splitting of chemisorbed SiCl2F into adsorbed SiCl2 and a fluorine adatom on Si-terminated WSi2(112) with the tetragonal structure by rev-vdW-DF2 -> d_TS(F-Si), breaking bond 1.81 Å, magnitude of the imaginary frequency at the transition state in the rigid-slab approximation 81 cm⁻¹, net Bader charge of the adsorbate at the transition state -0.53 e, ZPE difference between transition state and initial state -0.03 eV
SiClF2* dissociation to SiClF* + F* on Si-terminated IrSi(011) (cell axes ordered b < a < c) by rev-vdW-DF2 -> d_TS(F-Si), breaking bond 1.93 Å, magnitude of the imaginary frequency at the transition state in the rigid-slab approximation 52 cm⁻¹, net Bader charge of the adsorbate at the transition state -0.12 e, ZPE difference between transition state and initial state -0.02 eV
SiF* dissociation to F* and Si* on the Rh(211) surface by rev-vdW-DF2 -> d_TS(F-Si), breaking bond 2.51 Å, magnitude of the imaginary frequency at the transition state in the rigid-slab approximation 149 cm⁻¹, net Bader charge of the adsorbate at the transition state 0.18 e, ZPE difference between transition state and initial state -0.04 eV
the reaction SiH3F* → SiH3* + F* on Ni/Si-terminated NiSi(111) by rev-vdW-DF2 -> d_TS(F-Si), breaking bond 1.85 Å, magnitude of the imaginary frequency at the transition state in the rigid-slab approximation 321 cm⁻¹, net Bader charge of the adsorbate at the transition state -0.30 e, ZPE difference between transition state and initial state -0.03 eV
decomposition of adsorbed SiF2I to adsorbed SiFI and adsorbed F on the silicon-terminated (10-11) face of hexagonal MoSi2 by rev-vdW-DF2 -> d_TS(F-Si), breaking bond 2.02 Å, magnitude of the imaginary frequency at the transition state in the rigid-slab approximation 120 cm⁻¹, net Bader charge of the adsorbate at the transition state -0.66 e, ZPE difference between transition state and initial state -0.02 eV
loss of one F atom from adsorbed SiH3F to the surface, forming SiH3* and F*, on Si-terminated CoSi2(111) by rev-vdW-DF2 -> d_TS(F-Si), breaking bond 1.80 Å, magnitude of the imaginary frequency at the transition state in the rigid-slab approximation 228 cm⁻¹, net Bader charge of the adsorbate at the transition state -0.29 e, ZPE difference between transition state and initial state -0.04 eV
SiHF* dissociation to SiH* + F* on Si-terminated RhSi(011), a MnP-type structure indexed with b < a < c by rev-vdW-DF2 -> d_TS(F-Si), breaking bond 2.42 Å, magnitude of the imaginary frequency at the transition state in the rigid-slab approximation 51 cm⁻¹, net Bader charge of the adsorbate at the transition state -0.03 e, ZPE difference between transition state and initial state -0.04 eV
the reaction SiF* → F* + Si* on Si-terminated PtSi(011) (axes b < a < c) by rev-vdW-DF2 -> d_TS(F-Si), breaking bond 1.80 Å, magnitude of the imaginary frequency at the transition state in the rigid-slab approximation 150 cm⁻¹, net Bader charge of the adsorbate at the transition state 0.05 e, ZPE difference between transition state and initial state -0.04 eV
surface reaction SiHF2_ads → SiHF_ads + F_ads on single-crystal Ru(0001) by rev-vdW-DF2 (remark: further bonds break past the saddle) -> d_TS(F-Si), breaking bond 2.34 Å, magnitude of the imaginary frequency at the transition state in the rigid-slab approximation 157 cm⁻¹, net Bader charge of the adsorbate at the transition state -0.19 e, ZPE difference between transition state and initial state -0.05 eV
reaction SiF* + H* → HF* + Si* on Si-terminated Mo3Si(110) by rev-vdW-DF2 -> d_TS(F-Si), breaking bond 2.01 Å, F···H distance in the TS geometry (bond making) 1.18 Å, magnitude of the imaginary frequency at the transition state in the rigid-slab approximation 1102 cm⁻¹, net Bader charge of the adsorbate at the transition state -0.16 e, ZPE difference between transition state and initial state -0.11 eV
cleavage of fluorine from surface-bound SiHF, with SiH and F both staying adsorbed, on C54-TiSi2(111) terminated by silicon by rev-vdW-DF2 (remark: the surface itself rearranges) -> d_TS(F-Si), breaking bond 2.15 Å, magnitude of the imaginary frequency at the transition state in the rigid-slab approximation 172 cm⁻¹, net Bader charge of the adsorbate at the transition state -0.64 e, ZPE difference between transition state and initial state -0.03 eV
surface reaction SiF2_ads → SiF_ads + F_ads on single-crystal Ir(211) by rev-vdW-DF2 -> d_TS(F-Si), breaking bond 2.29 Å, magnitude of the imaginary frequency at the transition state in the rigid-slab approximation 163 cm⁻¹, net Bader charge of the adsorbate at the transition state 0.35 e, ZPE difference between transition state and initial state -0.03 eV